r²SCAN+rVV10 gives an F atom (bonded to Mo, and to 2 La of the surface; one of 2 alike) of intact adsorbed MoF6 on clean (0001) surface of hexagonal La2O3 (surface coverage 0.83 nm⁻²) (remark: partly dissociated, with a bond stretched by over 18%; at best metastable, as a reacted form is lower; a bond of the surface opens) a d_F-Mo of 2.16 Å, a shortest F–La bond length to the surface of 2.53 Å, a d_max(F–La) to the surface of 2.55 Å and a z − z(top heavy atom of the adsorbate-free surface) of 0.9 Å.